DFT results

According to PW91, ordered Hf0.25Zr0.75 [P6_3/mmc] has an average DOS within approximately ±0.2 eV of the Fermi level of 0.926 states/eV per atom.
According to DFT (PBEsol), Ru2Ni [Fm-3m] has an average DOS within approximately ±0.2 eV of the Fermi level of 1.618 states/eV per atom, a mean Fermi speed of 3.519 10⁵ m/s, an unscreened plasma energy averaged over polarisation directions of 7.157 eV and a product of resistivity and electron mean free path, averaged over directions of 4.328 10⁻¹⁶ Ω m².